We ran r²SCAN+rVV10 on a free-standing (-111) film of 6 cation layers cut from monoclinic (P21/c) Hf0.5Zr0.5O2 (Hf and Zr in alternate planes, bare, doped with 1 Si for Hf per 44 Å² cell, dopants in the outermost cation layer) (remark: not checked against measurements) and found that its mean effective co-ordination number of silicon is 4.0, its average length of the bonds formed by silicon is 1.643 Å, its average Bader charge of Si is 3.20 e and its mean per-bond change in bond vector at large distances from the dopants is 0.01 Å.

We ran r²SCAN+rVV10 on a freestanding (101)-oriented tetragonal HfO2 (P42/nmc) thin film with a thickness of 6 cation layers (indexed on a 3.6 × 3.6 × 5.2 Å cell, 1×2 cell, bare, doped with 1 Si for Hf per 89 Å² cell, dopants in the second cation layer) (remark: not checked against measurements) and found that its mean effective co-ordination number of silicon is 4.0, its average length of the bonds formed by silicon is 1.673 Å, its average Bader charge of Si is 3.21 e and its mean per-bond change in bond vector at large distances from the dopants is 0.04 Å.

When a freestanding (101)-oriented tetragonal ZrO2 (P42/nmc) thin film with a thickness of 6 cation layers (indexed on a 3.6 × 3.6 × 5.2 Å cell, bare, doped with 1 Si for Zr per 45 Å² cell, dopants in the second cation layer) is calculated with r²SCAN+rVV10 (remark: not checked against measurements), the mean effective co-ordination number of silicon is 4.0, the average length of the bonds formed by silicon is 1.679 Å, the average Bader charge of Si is 3.20 e and the mean per-bond change in bond vector at large distances from the dopants is 0.04 Å.